Computed values

DFT-LDA gives Cd<sub>2</sub>Sb<sub>2</sub>O<sub>5</sub> (space group P-3m1) (remark: doubtful) a density of states within about 0.2 eV of the Fermi energy of 0.069 states/eV per atom.

rVV10 gives Mn<sub>3</sub>BN<sub>3</sub> (space group P4/mmm) (lattice parameters set to Zn<sub>3</sub>BN<sub>3</sub> values) a density of states within about 0.2 eV of the Fermi energy of 0.515 states/eV per atom, a spin polarisation in the vicinity of the Fermi level of 37.09 % and a maximum spin magnetic moment on a single atom of 3.492 Bohr magnetons.